Calculated properties

When anatase-type TiO₂ containing 1 oxygen vacancy and 2 Ti-site Bi for every 12 formula units (most stable of the configurations tested, unstressed, P1 space group) is calculated with r2SCAN+rVV10 (remark: not checked against measurements; the anatase cell is partly reconstructed), the length of the shortest cell axis is 3.540 Å, the median of the lattice constants a, b and c is 3.656 Å, the longest lattice parameter is 11.280 Å, the volume per formula unit is 36.36 Å³ and the maximum displacement from an ideal lattice site is 1.09 Å.
When Zn/Ta-substituted TiO₂ with the α-PbO₂ crystal structure (1 Ti-site Zn and 2 Ti-site Ta per 8 f.u.) (most stable of the configurations tested, unstressed, C2 space group) is calculated with r2SCAN+rVV10 (remark: not checked against measurements; the α-PbO2-type cell's phonons weren't tested), the length of the shortest cell axis is 4.601 Å, the median of the lattice constants a, b and c is 4.943 Å, the longest lattice parameter is 5.573 Å, the volume per formula unit is 31.68 Å³ and the maximum displacement from an ideal lattice site is 0.12 Å.
When TiO₂ (anatase, 16 f.u.) with Al on 1 of the Ti sites and 1 Li in interstitial positions (most stable of the configurations tested, unstressed, C2 space group) is calculated with r2SCAN+rVV10 (remark: not checked against measurements), the length of the shortest cell axis is 3.783 Å, the median of the lattice constants a, b and c is 3.783 Å, the longest lattice parameter is 9.453 Å, the volume per formula unit is 33.83 Å³ and the maximum displacement from an ideal lattice site is 0.08 Å.
We ran r2SCAN+rVV10 on α-PbO2-type TiO2 with 1 Ca for Ti and 1 O vacancy in 16 formula units (lowest arrangement found, stress-free, space group P1) (remark: not checked against measurements; the α-PbO2-type cell is partly reconstructed; the α-PbO2-type cell's phonons weren't tested) and found that its length of the shortest cell axis is 4.557 Å, its median of the lattice constants a, b and c is 4.928 Å, its longest lattice parameter is 5.491 Å, its volume per formula unit is 30.83 Å³ and its maximum displacement from an ideal lattice site is 0.41 Å.
When the 4-layer hexagonal (4H) form of YScO₃ (fully optimized at 0 GPa, P31c space group) is calculated with r2SCAN+rVV10 (remark: not checked against measurements; the 4H hexagonal cell is probably only metastable; the 4H hexagonal cell's phonons weren't tested), the length of the shortest cell axis is 5.523 Å, the median of the lattice constants a, b and c is 5.523 Å, the longest lattice parameter is 9.990 Å, the volume per formula unit is 65.98 Å³ and the maximum displacement from an ideal lattice site is 1.16 Å.
We ran r2SCAN+rVV10 on brookite TiO₂:Ge (1 Ge_Ti in 8 f.u.) (P1, fully optimized at zero pressure) (remark: not checked against measurements; the brookite cell's phonons weren't tested) and found that its length of the shortest cell axis is 5.120 Å, its median of the lattice constants a, b and c is 5.412 Å, its longest lattice parameter is 9.122 Å, its volume per formula unit is 31.59 Å³ and its maximum displacement from an ideal lattice site is 0.09 Å.
We ran r2SCAN+rVV10 on brookite TiO2 with 1 Al for Ti and 1 Ta for Ti in 8 formula units (most stable of the configurations tested, unstressed, P1 space group) (remark: not checked against measurements; the brookite cell's phonons weren't tested) and found that its length of the shortest cell axis is 5.127 Å, its median of the lattice constants a, b and c is 5.434 Å, its longest lattice parameter is 9.165 Å, its volume per formula unit is 31.92 Å³ and its maximum displacement from an ideal lattice site is 0.14 Å.
We ran r2SCAN+rVV10 on anatase TiO2 with 1 In for Ti and 1 P for Ti in 8 formula units (lowest arrangement found, stress-free, space group Cm) (remark: not checked against measurements) and found that its length of the shortest cell axis is 3.640 Å, its median of the lattice constants a, b and c is 3.772 Å, its longest lattice parameter is 9.992 Å, its volume per formula unit is 34.30 Å³ and its maximum displacement from an ideal lattice site is 0.67 Å.
When the 4-layer hexagonal (4H) form of CdSnO₃ (fully optimized at 0 GPa, P31c space group) is calculated with r2SCAN+rVV10 (remark: not checked against measurements; the 4H hexagonal cell's phonons weren't tested), the length of the shortest cell axis is 5.538 Å, the median of the lattice constants a, b and c is 5.538 Å, the longest lattice parameter is 9.863 Å, the volume per formula unit is 65.49 Å³ and the maximum displacement from an ideal lattice site is 1.21 Å.
We ran r2SCAN+rVV10 on brookite TiO₂ with 2 Ga substituting for Ti and 1 O vacancy per 16 formula units (most stable of the configurations tested, unstressed, P1 space group) (remark: not checked against measurements; the brookite cell's phonons weren't tested) and found that its length of the shortest cell axis is 5.133 Å, its median of the lattice constants a, b and c is 5.438 Å, its longest lattice parameter is 9.169 Å, its volume per formula unit is 31.99 Å³ and its maximum displacement from an ideal lattice site is 0.27 Å.
When TiO₂ (anatase, 8 f.u.) with Sr on 1 of the Ti sites and 2 H in interstitial positions (most stable of the configurations tested, unstressed, P2 space group) is calculated with r2SCAN+rVV10 (remark: not checked against measurements), the length of the shortest cell axis is 3.755 Å, the median of the lattice constants a, b and c is 3.755 Å, the longest lattice parameter is 10.644 Å, the volume per formula unit is 37.51 Å³ and the maximum displacement from an ideal lattice site is 1.00 Å.
When Al/Ta-substituted TiO₂ with the α-PbO₂ crystal structure (1 Ti-site Al and 1 Ti-site Ta per 16 f.u.) (most stable of the configurations tested, unstressed, P1 space group) is calculated with r2SCAN+rVV10 (remark: not checked against measurements; the α-PbO2-type cell's phonons weren't tested), the length of the shortest cell axis is 4.535 Å, the median of the lattice constants a, b and c is 4.887 Å, the longest lattice parameter is 5.492 Å, the volume per formula unit is 30.43 Å³ and the maximum displacement from an ideal lattice site is 0.11 Å.
When Al-doped α-PbO₂-type TiO₂ (2 Al_Ti + 1 V_O per 12 f.u.) (most stable of the configurations tested, unstressed, P1 space group) is calculated with r2SCAN+rVV10 (remark: not checked against measurements; the α-PbO2-type cell's phonons weren't tested), the length of the shortest cell axis is 4.506 Å, the median of the lattice constants a, b and c is 4.890 Å, the longest lattice parameter is 5.449 Å, the volume per formula unit is 30.01 Å³ and the maximum displacement from an ideal lattice site is 0.46 Å.
We ran r2SCAN+rVV10 on N/F-substituted TiO₂ with the α-PbO₂ crystal structure (1 O-site N and 1 O-site F per 8 f.u.) (most stable of the configurations tested, unstressed, P1 space group) (remark: not checked against measurements; the α-PbO2-type cell's phonons weren't tested) and found that its length of the shortest cell axis is 4.547 Å, its median of the lattice constants a, b and c is 4.911 Å, its longest lattice parameter is 5.517 Å, its volume per formula unit is 30.80 Å³ and its maximum displacement from an ideal lattice site is 0.24 Å.
When brookite TiO2 (stress-free, space group Pbca) is calculated with r2SCAN+rVV10 (remark: not checked against measurements; the brookite cell's phonons weren't tested), the length of the shortest cell axis is 5.124 Å, the median of the lattice constants a, b and c is 5.441 Å, the longest lattice parameter is 9.166 Å, the volume per formula unit is 31.94 Å³ and the maximum displacement from an ideal lattice site is 0.02 Å.
When α-PbO2-type TiO2 with 1 V for Ti and 1 N for O in 8 formula units (lowest arrangement found, stress-free, space group P1) is calculated with r2SCAN+rVV10 (remark: not checked against measurements; the α-PbO2-type cell's phonons weren't tested), the length of the shortest cell axis is 4.523 Å, the median of the lattice constants a, b and c is 4.871 Å, the longest lattice parameter is 5.511 Å, the volume per formula unit is 30.35 Å³ and the maximum displacement from an ideal lattice site is 0.14 Å.
We ran r2SCAN+rVV10 on TiO₂ (anatase, 8 f.u.) with La on 1 of the Ti sites and 1 H in interstitial positions (most stable of the configurations tested, unstressed, P1 space group) (remark: not checked against measurements) and found that its length of the shortest cell axis is 3.738 Å, its median of the lattice constants a, b and c is 3.750 Å, its longest lattice parameter is 10.473 Å, its volume per formula unit is 36.68 Å³ and its maximum displacement from an ideal lattice site is 0.96 Å.
When brookite TiO₂:Sn (5 Sn_Ti in 8 f.u.) (single stress-free SQS cell, P1) is calculated with r2SCAN+rVV10 (remark: not checked against measurements; the brookite cell's phonons weren't tested), the length of the shortest cell axis is 5.354 Å, the median of the lattice constants a, b and c is 5.612 Å, the longest lattice parameter is 9.462 Å, the volume per formula unit is 35.54 Å³ and the maximum displacement from an ideal lattice site is 0.17 Å.
When Zn/Ta-substituted TiO₂ with the α-PbO₂ crystal structure (2 Ti-site Zn and 4 Ti-site Ta per 12 f.u.) (lowest-energy configuration found, relaxed to zero stress, space group P-1) is calculated with r2SCAN+rVV10 (remark: not checked against measurements; the α-PbO2-type cell's phonons weren't tested), the length of the shortest cell axis is 4.614 Å, the median of the lattice constants a, b and c is 4.983 Å, the longest lattice parameter is 5.591 Å, the volume per formula unit is 32.13 Å³ and the maximum displacement from an ideal lattice site is 0.16 Å.
We ran r2SCAN+rVV10 on In/Ta-substituted TiO₂ with the α-PbO₂ crystal structure (4 Ti-site In and 4 Ti-site Ta per 8 f.u.) (lowest-energy configuration found, relaxed to zero stress, space group P2/c) (remark: not checked against measurements; the α-PbO2-type cell's phonons weren't tested) and found that its length of the shortest cell axis is 4.831 Å, its median of the lattice constants a, b and c is 5.158 Å, its longest lattice parameter is 5.783 Å, its volume per formula unit is 36.02 Å³ and its maximum displacement from an ideal lattice site is 0.17 Å.
When anatase TiO₂ with 3 Ti replaced by Si in a supercell of 8 formula units (single stress-free SQS cell, P2) is calculated with r2SCAN+rVV10 (remark: not checked against measurements), the length of the shortest cell axis is 3.668 Å, the median of the lattice constants a, b and c is 3.668 Å, the longest lattice parameter is 9.101 Å, the volume per formula unit is 30.62 Å³ and the maximum displacement from an ideal lattice site is 0.18 Å.
We ran r2SCAN+rVV10 on anatase TiO₂ co-doped with 4 Mg and 8 Ta on Ti sites per 12 formula units (lowest-energy configuration found, relaxed to zero stress, space group P-1) (remark: not checked against measurements) and found that its length of the shortest cell axis is 3.880 Å, its median of the lattice constants a, b and c is 3.894 Å, its longest lattice parameter is 9.952 Å, its volume per formula unit is 37.59 Å³ and its maximum displacement from an ideal lattice site is 0.14 Å.
When α-PbO2-type TiO2 with 2 Pb for Ti and 2 O vacancies in 8 formula units (most stable of the configurations tested, unstressed, P1 space group) is calculated with r2SCAN+rVV10 (remark: not checked against measurements; the α-PbO2-type cell is probably only metastable; the α-PbO2-type cell is partly reconstructed; the α-PbO2-type cell's phonons weren't tested), the length of the shortest cell axis is 4.847 Å, the median of the lattice constants a, b and c is 5.127 Å, the longest lattice parameter is 5.491 Å, the volume per formula unit is 33.89 Å³ and the maximum displacement from an ideal lattice site is 0.97 Å.
We ran r2SCAN+rVV10 on anatase TiO₂ co-doped with 1 Sc and 1 P on Ti sites per 8 formula units (lowest-energy arrangement identified, zero stress, space group Cm (No. 8)) (remark: not checked against measurements) and found that its length of the shortest cell axis is 3.618 Å, its median of the lattice constants a, b and c is 3.761 Å, its longest lattice parameter is 9.940 Å, its volume per formula unit is 33.81 Å³ and its maximum displacement from an ideal lattice site is 0.66 Å.